With r²SCAN, we obtain for the v_{In}× defect (next to 3 As and 1 P) in GaIn₂P₂As (P3m1) (periodic cell with 24 atoms) a calculated maximum gap around the Fermi energy of 0.353 eV and a calculated electronic gap between occupied and empty levels of 0.000 eV.

Calculations on the v_{O}× defect (site 1 of 6) in Zn₅MgO₆ (P3m1) (periodic cell with 36 atoms) with HSE06@PBE yield a calculated maximum gap around the Fermi energy of 2.127 eV and a calculated electronic gap between occupied and empty levels of 2.127 eV.

With r2SCAN+rVV10, we obtain for a nanosheet of MoWTe₄ (Pmn2₁) (number of layers: 2) a cleaving energy of 0.35 J/m^2.

With GGA-PBE, we obtain for SnNiCoSi (P4mm) a cell volume per atom of 14.4 Å3/atom.